Calculated properties

| formula | space group | case | theory | remark | substitutional energy [eV] |
|---|---|---|---|---|---|
| SiCO4 | #4 | substitutional aluminum on the carbon site (Al(C)), substitution level 1/4 | PET-OMat-S+D3(BJ) (machine-learned potential) | - | -4.56 |
| R8 Si | #148 | gallium at a substitutional site (Ga(Si)) (site 1 of 2), substitution level 1/32 | PBEsol | - | 0.47 |
| GeSiCSn | R3m | Sb substituting for Sn, 1 in 7 | PBE+D3(BJ) | - | 1.42 |
| ZnSnO3 | #12 | substitutional indium on the tin site (In(Sn)), substitution level 1/6 | PBEsol | - | 2.36 |
| PbSnSe2Te | #160 | substitutional bromine on the tellurium site (Br(Te)), substitution level 1/7 | rVV10 | - | -1.55 |
| ZnS | #160 | substitutional silver on the zinc site (Ag(Zn)) (site 3 of 4), substitution level 1/16 | PET-OMat-S (machine-learned potential) | - | 2.01 |
| SnPbS2 | #123 | substitutional antimony on the lead site (Sb(Pb)), substitution level 1/8 | PBEsol | doubtful | 1.06 |
| ordered Ge0.8Si0.2 | #12 | substitutional aluminum on the germanium site (Al(Ge)) (site 2 of 4), substitution level 1/24 | PBE | doubtful | 0.23 |
| NbWSSe3 | #25 | substitutional tantalum on the niobium site (Ta(Nb)) (next to 4 S and 2 Se), substitution level 1/4 | optB88-vdW | doubtful: it includes the strain energy of another functional's geometry | -0.05 |
| GeBi2Te4 | - | Cd substituting for Bi (site 2 of 2) in a sheet, 1 in 8 | r²SCAN | doubtful: it includes the strain energy of another functional's geometry | -0.10 |
| TaMoS2Se2 | #187 | substitutional bismuth on the tantalum site (Bi(Ta)), substitution level 1/4 | rev-vdW-DF2 | - | 4.63 |
| TaNb3C3 | #160 | substitutional tungsten on the tantalum site (W(Ta)), substitution level 1/4 | MACE-MPA-0 (machine-learned potential) | - | 0.74 |
| Sn2S2SeTe | #156 | substitutional antimony on the tellurium site (Sb(Te)), -0.75% biaxial strain in the (0001) plane (indexed on the ordered cell), 1 in 4 | PET-OMat-S (machine-learned potential) | doubtful: it includes the strain energy of another functional's geometry | -0.05 |
| w-BN | #186 | substitutional carbon on the nitrogen site (C(N)), substitution level 1/36 | MACE-MPA-0 (machine-learned potential) | - | 2.90 |
| Mo4S4Se3Te | #156 | substitutional bismuth on the molybdenum site (Bi(Mo)) (site 1 of 4), substitution level 1/12 | PBE+D3(BJ) | - | 4.43 |
| fluorite-type CoSi2 | - | substitutional tin on the silicon site (Sn(Si)), substitution level 1/16 | PBE | doubtful: it includes the strain energy of another functional's geometry | 2.11 |
| Tl2SbBi | #123 | substitutional selenium on the bismuth site (Se(Bi)), substitution level 1/8 | PBEsol | - | -0.12 |
| LuVS4 | #141 | substitutional hafnium on the vanadium site (Hf(V)), substitution level 1/6 | r²SCAN | doubtful: it includes the strain energy of another functional's geometry | -0.39 |
| Zr2Rh | I4/mcm | Fe substituting for Rh, 1 in 8 | PBEsol | - | 1.26 |
| tetragonal Mn2Sb | P4/nmm | Sn substituting for Sb, 1 in 8 | r²SCAN | not the ground state; doubtful: two programs disagree under PBEsol | 0.29 |
| Co9S8 | #139 | substitutional manganese on the cobalt site (Mn(Co)) (7-fold site), substitution level 1/18 | PBE | - | 0.17 |
| SnSi4Ge5 | Cm | Bi substituting for Si (site 4 of 4), 1 in 12 | PBEsol | - | 1.09 |
| PtSeTe | #8 | substitutional bromine on the selenium site (Br(Se)) (site 2 of 3), substitution level 1/9 | PET-OMAD-S (machine-learned potential) | - | 0.48 |
| GeSi5N8 | R-3m | S substituting for N (next to 4 Si), 1 in 16 | MACE-MPA-0 (machine-learned potential) | - | 3.79 |